Simulation summary

Zn6S2Se3Te (P3m1), neutral Se vacancy (site 1 of 3), 36-atom cell, from the pure elements | DFT (r2SCAN) | E_f: 3.99 eV
orthorhombic germanium(II) sulfide (Pnma), 2D sheet, 4 layers | rev-vdW-DF2 (remark: doubtful) | cleavage energy: 0.47 J/m^2
ZnRuFeGe (I4/mmm) | DFT (LDA) | total magnetic moment per atom: 0.37 μ_B/atom
zinc-blende SnGe, (110) face, 8.8 Å film, hydrogen-capped | DFT (PBE) | electron affinity: 3.97 eV
Ge4STe3 (Cm) | DFT (r2SCAN) | theoretical maximum gap around the Fermi energy: 0.363 eV | theoretical ε(lowest unoccupied) − ε(highest occupied): 0.363 eV
NbTaN2 (Imm2) | PET-MAD-S 1.6 (machine-learned potential) | isotropic shear modulus μ (Hill approximation): 214.6 GPa | Young's modulus (Voigt–Reuss–Hill average): 509.9 GPa
Sn2Cu3Ni3 (Pmm2), zinc-for-copper substitution (site 2 of 2), 1 in 12 | PET-OMat-S (machine-learned potential) | substitution energy: 0.00 eV
Zn3S2Se (Imm2), (100) surface, 3.8 Å film | HSE06@PBE | theoretical minimum vertical band gap: 3.899 eV
diamond cubic Si (Fd-3m) | Tersoff (force field) | polycrystalline longitudinal elastic wave velocity vl: 8.673 km s⁻¹ | shear sound speed (polycrystalline): 4.950 km s⁻¹ | θD from elastic constants: 603.3 K [measured: longitudinal speed of sound 9 km/s (cubic), transverse speed of sound 5.34 km/s, Debye temperature 647 K]
Sn2SSe (Pmn2_1), (100) face, 6.2 Å film | HSE06@PBE | theoretical energy gap: 1.07 eV
GeIn2Te4, Cl substituting for Te (6-fold site) in a sheet, 25% Cl | DFT (PBEsol) (remark: doubtful) | vacuum work function: 4.43 eV
tantalum(V) oxide (Cmmm), nitrogen-for-oxygen substitution (site 1 of 3), 1 in 20 | DFT (PBE) | net spin magnetisation per cell: 1 μB | largest on-site spin moment: 0.661 μB